Calculated properties

Formula  Space group  Case  Theory  Remark  Result  measured
Ga₂Ge₂S₇  Cmc2₁  -  Meep, on r2SCAN with the gap of HSE06  -  wire-grid extinction ratio (ER) at λ = 193 nm 32.5 dB; WGP transmittance at 193 nm 24 %  -
HgZnSn₂P₄  I-4  -  DFT (r2SCAN)  -  net magnetization 0.00 Bohr magnetons per atom  -
K₃In₃Ge₁₂Si₈  Pm-3n  -  DFT (r2SCAN)  -  G 41 GPa; Young modulus 100 GPa  -
Lu₂Ge₃O₉  P2₁3  compare: mixture  LDA against the same mixture relaxed again  -  LDA decomposition energy (compound minus competing-phase mixture) 146 meV/atom  -
GeMoN2S  P3m1  (10-13) surface  DFT (r2SCAN)  may be polar  surface energy σ 1.45 J m⁻²  -
Nb₂C  P-3m1  -  DFT (PBEsol)  -  V/N 13.8 Å³ per atom  -
BeB2  Cmcm  -  DFT (r2SCAN)  -  G 170 GPa; Young modulus 386 GPa  BeB2 (phase not stated): shear modulus 154 GPa (ceramic, contains small amount of Be2B, density 2.25 g/cm3)
Al₇B₁₈  R-3m  spin-orbit: if heavy  DFT (r2SCAN)  -  electron-phonon-coupling-weighted log-average phonon energy 56.5 meV; London magnetic penetration depth of the defect-free crystal (r2SCAN plus any SOC correction) 35 nm; ξ0 (clean limit, r2SCAN + any SOC correction) 367 nm; relative spread of the superconducting gap over the Fermi surface (r2SCAN, with any SOC correction) 75 %; λ⟨ω²⟩ (r2SCAN, with any SOC correction) 2389 meV²  -
PbGeTeSe  Pmn21  -  r2SCAN+rVV10  -  V/N 28.4 Å³ per atom  -
CsCuZnTiS4  Pc  -  HSEsol  -  V/N 27.4 Å³ per atom  -
Ra₂ZrSi₂O₈  P4bm  -  hybrid DFT (HSE06)  -  calculated energy band gap 5.92 eV  -
Fe2CoRh  P4/mmm  -  DFT (r2SCAN)  -  G 94 GPa; Young modulus 245 GPa  -